First-principles data

tantala (Ta2O5) (I4/mmm)
functional: optB88-vdW
theoretical Eg: 1.69 eV
experiment: Ta2O5 (phase not stated): band gap 4.2 eV (300 K)

Ba2LaNbO6 (barium lanthanum niobium oxide) (P4/mmm), at a pressure of 7.5 GPa
functional: HSE03
theoretical Eg: 0.00 eV

ReTiMo2Te8 (rhenium titanium molybdenum telluride) (Pmm2), [100]–[010] shear strain: +2.25%
functional: PBEsol
theoretical Eg: 0.00 eV

GaBP2 (P-4m2), at a pressure of 20 GPa
functional: WC
theoretical Eg: 0.00 eV

TeMoO6 (P4/mmm), at 2.5 GPa
functional: MS2
theoretical Eg: 0.00 eV

Al2NCl, two-dimensional structure, strained +0.75% along both in-plane axes
functional: HSE06+D3(BJ)
theoretical Eg: 3.44 eV

zinc sulphide (ZnS) (P63mc), +0.8% biaxial strain parallel to (0001)
functional: PBEsol
theoretical Eg: 2.01 eV
experiment: unstrained ZnS (zincblende, F-43m): band gap 3.7 eV (300 K)

CuZnH3 (Pm-3m)
functional: r²SCAN+D3(BJ)
theoretical Eg: 0.00 eV

ε-iron monosilicide, uniaxially strained by +1.6% along [111]
functional: HSE03
remark: doubtful: the step to a band edge, which was taken from another method's bands, may not hold here
theoretical Eg: 1.12 eV
experiment: unstrained FeSi (B20, P213): band gap 0.06 eV (approximate value)

Co-Al-Pb compound Co2AlPb2 (P-3m1), +1% biaxial strain parallel to (0001)
functional: LDA
theoretical Eg: 0.00 eV

Hf4In2CN (P-3m1)
functional: r2SCAN
theoretical Eg: 0.00 eV

GaVC2 (P63mc)
functional: HSE06
theoretical Eg: 0.90 eV